crystal, space group, system, theory, result
B4P2AsSb, P-4m2, "ε_[001] = -3%, uniaxial", HSE06, calculated Eg^dir 1.341 eV
SnAl2Te, I-42d, -, mTASK, calculated Eg^dir 2.247 eV
CaSnO3 (calcium stannate), R-3, -, HSE06, calculated Eg^dir 5.112 eV
ZnCdS2, P3m1, -, PBEsol, calculated Eg^dir 1.315 eV
GaBP2, P-4m2, at p = 2 GPa, evGW0@r2SCAN, calculated Eg^dir 1.613 eV
Mg2SeTe, R-3m, -2.4% biaxial strain in the (0001) plane, HSE06, calculated Eg^dir 2.055 eV
SrCaO4, C2, -, DD-RSH-CAM, calculated Eg^dir 8.172 eV
Sr6S5Se, C2/m, "+2.25% equibiaxial strain in (001), other strain components zero", TASK, calculated Eg^dir 4.373 eV
IBr (iodine monobromide), P21/c, at p = 4 GPa, r2SCAN+D3(BJ), calculated Eg^dir 1.708 eV
KI2, C2/m, -, HSE06, calculated Eg^dir 2.892 eV
Rb2ZnCl2Br2, I4/mmm, -, r2SCAN, calculated Eg^dir 3.521 eV
OCl2, I41/amd, -, HISS, calculated Eg^dir 3.858 eV
AlBN2, Pmc21, under biaxial strain of -1% in the (001) plane, WC, calculated Eg^dir 4.737 eV
GeS2 (germanium disulfide), I-42d, at p = 4 GPa, HSE06, calculated Eg^dir 3.553 eV
MgBaO2, P4/nmm, at p = 4 GPa, HSE06, calculated Eg^dir 4.410 eV
YFI2, P63/mmc, under biaxial strain of +3% in the (11-20) plane, HSE06+D3, calculated Eg^dir 3.587 eV; E_strained − E_unstrained 5.188 meV/atom; average in-plane stress (tensile positive) 0.956 GPa